With DFT (PBEsol), we obtain for ZnSiO3 (space group R3c) a mh* (harmonic average over directions) of 1.988 m_e, a modulus of rigidity (Hill average) of 145.8 GPa, an E_VRH of 366.1 GPa, an elastic stiffness coefficient c11 of 511.6 GPa, an elastic stiffness coefficient c12 of 191.2 GPa and an elastic stiffness coefficient c13 of 123.6 GPa.

Calculations on a neutral Sn-site vacancy (V(Sn)) in BaSn3 (space group P6_3/mmc, No. 194) (24-atom cell) with DFT (PBEsol) yield a mean radial displacement of the defect's first coordination shell (positive outward) of -0.037 Å and a largest displacement magnitude among host-lattice atoms of 0.130 Å.